TlSbSiO5 (space group R-3); r²SCAN+rVV10; volume: 16.1 Å³ per atom